Simulation summary

| Compound | Symmetry | Case | Method | Remark | Result | measured |
|---|---|---|---|---|---|---|
| In2Mg2Se5 | P-3m1, #164 | - | rev-vdW-DF2 | - | E_f -0.85 eV per atom | - |
| Ti2TaZrSi4 | Pm, #6 | - | PBEsol | - | bulk modulus B0 168 GPa | - |
| Ca3Ga2As4 | C2/c | - | r2SCAN | - | E_f -1.03 eV per atom | - |
| InO | I4/mmm | +2% biaxial strain in the (001) plane | PET-OMAD-S+D3(BJ) (machine-learned potential) | - | cell volume per atom 18.3 Å³/atom | - |
| InHg2AgSe2S2 | Fmm2, #42 | - | r2SCAN | - | crystallographic density Dx 6.507 g/cm3; mean NN distance 2.550 Å; cell parameter a 8.520 Å; b-axis length 8.535 Å; c 11.88 Å; mean S–neighbor distance (4 nearest neighbors) 2.551 Å | - |
| Cd2Ir3Zr2 | R-3m, #166 | +2.4% [1-100] uniaxial strain, lateral dimensions fixed | r2SCAN | without LO-TO splitting | highest optical phonon frequency at Γ 195 cm^-1 | - |
| BiGa6Ca3Sb2 | C2/m, #12 | - | HISS | - | cell volume per atom 24.0 Å³/atom | - |
| Hf2CN | I41/amd, #141 | - | HSE12s+SOC | - | theoretical band gap Eg 0.00 eV | - |
| BiHfZn | P4/nmm, #129 | - | HSE06 | - | DOS near EF (about ±0.4 eV) 0.353 states/eV per atom | - |
| InAl3Zn2O8 | R-3m, #166 | - | HSE06 | - | theoretical minimum direct band gap 4.758 eV | - |
| HfLu2O5 | C2/c, #15 | - | r2SCAN | - | lowest zone-center optical phonon frequency (negative if imaginary) 83.34 cm^-1 | - |
| CaAlSiN3 | P21 | - | GW (G₀W₀@HSE06) | - | theoretical band gap Eg 5.70 eV | CaAlSiN3 (orthorhombic, Cmc21): band gap = 4.91 eV |